Computed values

Formula & Symmetry & System & Method & Remark & Transverse orbital magnetoresistance Δρ/ρ (averaged over three axes, with field times mean free path at 100 T nm) [%] & Transverse orbital magnetoresistance Δρ/ρ (averaged over three axes, with field times mean free path at 1000 T nm) [%] & Longitudinal orbital magnetoresistance Δρ/ρ (averaged over three axes, with field times mean free path at 100 T nm) [%] & Longitudinal orbital magnetoresistance Δρ/ρ (averaged over three axes, with field times mean free path at 1000 T nm) [%] \\
\hline
Ge$_{12}$LaPt$_4$ & #204 & after r2SCAN structural relaxation & HSE06 + Boltzmann transport with a constant mean free path & not checked against measurements & 6.0 & 120 & 3.3 & 44 \\
A15 AsV$_3$ & - & after r2SCAN structural relaxation & r2SCAN + Boltzmann transport with a constant mean free path & not checked against measurements & 4.6 & 96 & 1.4 & 17 \\
YAl2Ge2 & P-3m1 & r2SCAN structure & LAK + Boltzmann transport with a constant mean free path & not checked against measurements & 0.58 & 25 & 0.57 & 27 \\
pyrite-type RhTe$_2$ & - & after r2SCAN structural relaxation & HSE06 + Boltzmann transport with a constant mean free path & not checked against measurements & 1.2 & 40 & 0.69 & 24 \\
Au$_7$Ge$_2$K$_4$ & #166 & after r2SCAN structural relaxation & LAK + Boltzmann transport with a constant mean free path & not checked against measurements & 1.8 & 43 & 1.1 & 33 \\
RuSiTi & #46 & at the r2SCAN equilibrium geometry, lattice constants ordered c < a < b & r2SCAN + Boltzmann transport with a constant mean free path & not checked against measurements & 1.7 & 40 & 0.63 & 13 \\
AuGeSc & #186 & after r2SCAN structural relaxation & r2SCAN+SOC + Boltzmann transport with a constant mean free path & not checked against measurements; its Fermi surface is small, so slight doping could change this greatly & 1.3 & 65 & 0.21 & 6.4 \\
AuMg$_2$ & #62 & structure optimized with r2SCAN, axes chosen so that c > a > b & r2SCAN+SOC + Boltzmann transport with a constant mean free path & not checked against measurements & 4.5 & 80 & 1.9 & 24 \\
MoNi3 & Pmmn & r2SCAN structure, axes a < c < b & r2SCAN+SOC + Boltzmann transport with a constant mean free path & not checked against measurements & 1.5 & 37 & 0.37 & 11 \\
B$_{12}$Hf & #225 & after r2SCAN structural relaxation & r2SCAN + Boltzmann transport with a constant mean free path & not checked against measurements & 0.27 & 12 & 0.13 & 5.3 \\
AlB$_2$Ir$_5$Mg$_2$ & #127 & after r2SCAN structural relaxation & HSE06 + Boltzmann transport with a constant mean free path & not checked against measurements & 4.3 & 86 & 2.4 & 42 \\
CdPPt$_5$ & #123 & after r2SCAN structural relaxation & r2SCAN+SOC + Boltzmann transport with a constant mean free path & not checked against measurements & 1.0 & 30 & 0.30 & 11 \\
Ge$_3$PdSr & #107 & after r2SCAN structural relaxation & r2SCAN+SOC + Boltzmann transport with a constant mean free path & not checked against measurements & 1.5 & 44 & 0.69 & 14 \\
ScPd2Ga & Fm-3m & r2SCAN structure & HSE06 + Boltzmann transport with a constant mean free path & not checked against measurements; the lattice has imaginary phonons at 295 K in one or more functionals & 0.90 & 26 & 0.29 & 8.0 \\
Li$_2$SiZn & #194 & after r2SCAN structural relaxation & HSE06 + Boltzmann transport with a constant mean free path & not checked against measurements & 2.6 & 60 & 0.22 & 3.3 \\
CaPtSb & #62 & structure optimized with r2SCAN, axes chosen so that c > a > b & r2SCAN+SOC + Boltzmann transport with a constant mean free path & not checked against measurements & 2.9 & 68 & 0.71 & 15 \\
As$_4$MgRh$_6$ & #187 & after r2SCAN structural relaxation & PBEsol + Boltzmann transport with a constant mean free path & not checked against measurements & 2.6 & 70 & 1.6 & 23 \\
Chevrel-phase Mo$_6$S$_8$Tl & - & after r2SCAN structural relaxation & r2SCAN + Boltzmann transport with a constant mean free path & not checked against measurements & 2.5 & 54 & 1.6 & 33 \\
La$_3$N$_6$Ta$_2$ & #139 & after r2SCAN structural relaxation & PBEsol + Boltzmann transport with a constant mean free path & not checked against measurements & 1.4 & 46 & 0.60 & 7.5 \\
PuNi3-type Ir$_3$Y & - & after r2SCAN structural relaxation & HSE06 + Boltzmann transport with a constant mean free path & not checked against measurements & 3.1 & 67 & 1.4 & 23 \\
Ir$_2$Y$_5$ & #15 & relaxed using the r2SCAN functional, b the shortest axis and a the longest & r2SCAN+SOC + Boltzmann transport with a constant mean free path & not checked against measurements & 4.0 & 110 & 1.9 & 37 \\
LiSnS2 & R-3m & r2SCAN structure & r2SCAN + Boltzmann transport with a constant mean free path & not checked against measurements; the lattice has imaginary phonons at 295 K in one or more functionals & 0.25 & 17 & 0.20 & 13 \\
CdLa$_2$Rh$_2$ & #127 & after r2SCAN structural relaxation & r2SCAN + Boltzmann transport with a constant mean free path & not checked against measurements & 2.4 & 50 & 0.98 & 21 \\
B19 MoRh & #51 & structure optimized with r2SCAN, axes chosen so that c > a > b & r2SCAN+SOC + Boltzmann transport with a constant mean free path & not checked against measurements; the lattice has imaginary phonons at 295 K in one or more functionals & 1.2 & 26 & 0.23 & 4.6 \\
Na2Tl & C2221 & r2SCAN structure, axes a < c < b & r2SCAN + Boltzmann transport with a constant mean free path & not checked against measurements; its Fermi surface is small, so slight doping could change this greatly & 4.9 & 170 & 1.7 & 18 \\
hexagonal BaSe$_3$Ti & - & after r2SCAN structural relaxation & HSE06 + Boltzmann transport with a constant mean free path & not checked against measurements; without dispersion, so weakly bound layers or chains may lie too far apart; its Fermi surface is small, so slight doping could change this greatly; this method found a gap on its coarse mesh, which may be false & 7.1 & 200 & 3.1 & 24 \\
KCu4S3 & P4/mmm & r2SCAN structure & HSE06 + Boltzmann transport with a constant mean free path & not checked against measurements & 0.55 & 22 & 0.12 & 1.6 \\
Sc9Ni5Ge8 & Immm & r2SCAN structure, axes a < b < c & PBEsol + Boltzmann transport with a constant mean free path & not checked against measurements & 2.5 & 64 & 1.1 & 21 \\
Al$_2$Hf$_6$Pt & #189 & after r2SCAN structural relaxation & LAK + Boltzmann transport with a constant mean free path & not checked against measurements & 0.94 & 33 & 0.60 & 21 \\
Ca$_5$Pd$_2$ & #15 & relaxed using the r2SCAN functional, b the shortest axis and a the longest & LAK + Boltzmann transport with a constant mean free path & not checked against measurements & 5.0 & 100 & 2.9 & 49 \\
Al$_3$Ni$_2$Y & #191 & after r2SCAN structural relaxation & r2SCAN+SOC + Boltzmann transport with a constant mean free path & not checked against measurements & 6.0 & 100 & 2.6 & 31 \\
Ir$_3$Lu$_5$ & #193 & after r2SCAN structural relaxation & r2SCAN + Boltzmann transport with a constant mean free path & not checked against measurements & 3.2 & 73 & 1.7 & 24 \\